[r2SCAN shifted to the HSE06 gap] CaNpTcO₆ (space group No. 163): refractive index for 589 nm light polarised normal to the c axis = 2.72, refractive index n in the crystallographic c direction at λ = 589 nm = 2.09
[r2SCAN+rVV10 shifted to the HSE06 gap] Cs₂Rb₂BeAs₂ (space group No. 166): refractive index for 589 nm light polarised normal to the c axis = 2.47, refractive index n in the crystallographic c direction at λ = 589 nm = 2.99
[r2SCAN shifted to the HSE06 gap] zircon-type DyAsO₄: refractive index for 589 nm light polarised normal to the c axis = 1.78, refractive index n in the crystallographic c direction at λ = 589 nm = 1.87
[r2SCAN+rVV10 shifted to the HSE06 gap] CuCd₃Br₈ (space group No. 12): RI at 589 nm (almost normal to the bc plane) = 2.11, refractive index (589 nm, 26° from c) = 2.28, refractive index for 589 nm light polarised at an angle of 26° to the b-axis = 2.34
[r2SCAN+U shifted to the HSE06 gap] Tl2CaFeF6 (space group I4/mmm): refractive index for 589 nm light polarised normal to the c axis = 1.79, refractive index n in the crystallographic c direction at λ = 589 nm = 1.80
[r2SCAN+rVV10 shifted to the HSE06 gap] LaZnInTe₃ (space group No. 63): real part of the refractive index for E ∥ a at 589 nm = 4.03, refractive index along the b axis at 589 nm = 3.64, refractive index n in the crystallographic c direction at λ = 589 nm = 3.51
[r2SCAN shifted to the HSE06 gap] CsNdNb2O7 (space group P4/mmm): refractive index for 589 nm light polarised normal to the c axis = 2.07, refractive index n in the crystallographic c direction at λ = 589 nm = 2.11
[r2SCAN shifted to the HSE06 gap] BaYCuSeS₂ (space group No. 63): real part of the refractive index for E ∥ a at 589 nm = 2.62, refractive index along the b axis at 589 nm = 2.53, refractive index n in the crystallographic c direction at λ = 589 nm = 2.61
[r2SCAN shifted to the HSE06 gap] NaCa2IO6 (space group P21/c): refractive index (589 nm, 15° from c) = 1.79, refractive index along the b axis at 589 nm = 1.80, refractive index at 589 nm in a direction 19° from the a axis = 1.81
[r2SCAN+rVV10 shifted to the HSE06 gap] SrCl₂·6H₂O (space group No. 150): refractive index for 589 nm light polarised normal to the c axis = 1.58, refractive index n in the crystallographic c direction at λ = 589 nm = 1.53 [measured: refractive index = 1.5356 (trigonal, at 589 nm, in the basal plane), refractive index = 1.487 (at 589 nm, along c, 298 K)]
[r2SCAN shifted to the HSE06 gap] tetragonal AgInS₂: refractive index for 589 nm light polarised normal to the c axis = 2.71, refractive index n in the crystallographic c direction at λ = 589 nm = 2.58 [measured: refractive index = 2.5 (chalcopyrite)]
[r2SCAN shifted to the HSE06 gap] Sr₃Ge₂O₇ (space group No. 139): refractive index for 589 nm light polarised normal to the c axis = 1.95, refractive index n in the crystallographic c direction at λ = 589 nm = 1.96
[r2SCAN+rVV10 shifted to the HSE06 gap] Rb₂Pb₃Cl₈ (space group No. 12): refractive index at 589 nm in a direction 4° from the a axis = 1.82, principal refractive index at 589 nm (axis nearly normal to the ab plane) = 1.84, refractive index along the b axis at 589 nm = 1.85
[r2SCAN+rVV10 shifted to the HSE06 gap] C₅H₄CuNS (space group No. 15): refractive index (589 nm, 25° from c) = 2.05, refractive index at 589 nm in a direction 14° from the a axis = 2.30, refractive index along the b axis at 589 nm = 2.35
[r2SCAN+U+rVV10 shifted to the HSE06 gap] Rb₂FeI₄ (space group No. 4): refractive index along the b axis at 589 nm = 1.88, refractive index at 589 nm in a direction 30° from the a axis = 1.89, refractive index (589 nm, 10° from c) = 1.90
[r2SCAN+rVV10 shifted to the HSE06 gap] Rb3KU2Te6 (space group C2/m): refractive index (589 nm, 16° from c) = 2.36, refractive index along the b axis at 589 nm = 2.76, refractive index at 589 nm in a direction 33° from the a axis = 2.76